compound, space group, method, result
NiAu5, Cmmm, r²SCAN, n(Ni 3d) per atom summed over filled states 8.9; barycentre of the filled part of the Ni 3d band referenced to the Fermi energy -1.06 eV; n(Au 5d) per atom summed over filled states 9.8; barycentre of the filled part of the Au 5d band referenced to the Fermi energy -4.42 eV
CoPd12Au3, P4/mmm, HSE, calculated energy band gap 0.00 eV
Ca3Mg2, P4/mbm, r²SCAN, average volume per atom 35.0 Å³ per atom
Co1 Ga2 Zr2, #12, r²SCAN, elastic modulus c44 95.4 GPa; elastic modulus c55 72.6 GPa; elastic modulus c66 68.6 GPa; elastic modulus c15 -11.0 GPa; elastic modulus c25 11.3 GPa; elastic modulus c35 5.6 GPa
Cs3Y2ScSe6, C2/m, r²SCAN+rVV10 shifted to the HSE06 gap, refractive index at 589 nm normal to the ab plane 2.40; refractive index n along [010] at λ = 589 nm 2.51; refractive index at 589 nm for light polarized along a 2.51
Ga1 Pd9 Ta2, #123, r²SCAN, B0 204 GPa
Ba2 In1 O6 Pt1, #166, r²SCAN, magnetic moment 0.10 μB per atom
C3 La3 Ru1, #63, r²SCAN, average volume per atom 19.3 Å³ per atom
Ga1 Ge1 Pd6, #121, r²SCAN, average Pd Bader charge -0.21 e; average Ga Bader charge 0.70 e; average Ge Bader charge 0.58 e
Pd8SnGe2, C2/m, HSE, calculated energy band gap 0.00 eV
K4 O5 Rb2 Zn2, #12, r²SCAN, average volume per atom 20.3 Å³ per atom
Ca4 O6 Ru1, #167, r²SCAN, unsigned quadrupole coupling constant (QCC) of O 3.66 MHz; highest O NQR frequency 1.05 MHz
Co2 Ir1 Ru1 Ta2 Zn2, #115, r²SCAN, B0 222 GPa
Bi1 Cl6 Ir1, #5, r²SCAN+rVV10, n(Bi 6s) per atom summed over filled states 2.0; Bi 6s-band center vs. VBM (occupied states) -10.07 eV; n(Bi 6p) per atom summed over filled states 1.8; n(Ir 5d) per atom summed over filled states 7.4; Ir 5d-band center vs. VBM (occupied states) -2.45 eV; n(Cl 3p) per atom summed over filled states 5.3
yttrium metaborate, #29, HSE, calculated energy band gap 7.22 eV
Co1 Mn3 O16 P4, #6, r²SCAN+U, B0 54 GPa